| crystal | symmetry | system | theory | remark | result |
|---|---|---|---|---|---|
| Sr2SnO4 | P42/ncm | Lu substituting for Sr, 1 in 8 | GGA-PBEsol | - | ΔE_sub 0.13 eV |
| HgZnTe₂ | Pmn2₁, No. 31 | (100) face, slab thickness = 8.9 Å | GGA-PBEsol | - | surface energy 0.23 J/m2 |
| CrB-type ScSi | - | (100) face, slab thickness = 7.9 Å | PET-MAD-S 1.6 (machine-learned potential) | - | surface energy 1.92 J/m2 |
| Sr2Pd2Zn3 | C2/m | neutral B interstitial, 28-atom cell, from the pure elements | r2SCAN+D3(BJ) | - | ΔEf 1.63 eV |
| In3GaPAs3 | P3m1 | (11-20) surface, 6.3 Å film | PBEsol+D3(BJ) | doubtful: it includes the strain energy of another functional's geometry | surface energy 0.83 J/m2 |
| Sc₆Co₃As₂P | C2, No. 5 | - | PBEsol+DMFT | - | maximum long-time d-shell magnetic moment in the paramagnetic phase 0.288 μ_B; maximum instantaneous local moment of a d shell 1.443 μ_B; ratio of the quasiparticle effective mass to the band mass 1.316 |
| PtNi₄CuAl₄ | Amm2, No. 38 | (010) face, slab thickness = 7.6 Å | r²SCAN | - | mean NN distance 2.470 Å; geometric slab thickness excluding atomic radii 6.044 Å; separation of the closest pair of atoms 2.402 Å |
| wurtzite-derived ZnSiN₂ | - | Sb on the N site (Sb_{N}) (site 2 of 2), on 1 of 16 sublattice sites | RS-DDH | - | calculated maximum gap around the Fermi energy 3.061 eV; calculated HOMO-LUMO energy gap ΔEHL 3.061 eV |